Simulation summary

compound  space group  theory  result
CaV₂O₆  C2/m, #12  DFT-r2SCAN  ρ_calc 3.10 g/cc; decomposition energy (negative if stable) -15 meV/atom; E_coh 5.97 eV/atom
Sc4GaS2  Cmcm  DFT-r2SCAN  ρ_calc 3.80 g/cc; decomposition energy (negative if stable) 3 meV/atom; E_coh 5.00 eV/atom; D(EF) 0.63 per eV per atom
ordered Rb₀.₅Li₁.₅Se  C2/m, #12  r2SCAN+rVV10  ρ_calc 3.19 g/cc; decomposition energy (negative if stable) 43 meV/atom; E_coh 3.21 eV/atom
Sc₃PN  Cmcm, #63  DFT-r2SCAN  ρ_calc 3.79 g/cc; decomposition energy (negative if stable) 49 meV/atom; E_coh 5.60 eV/atom; D(EF) 0.60 per eV per atom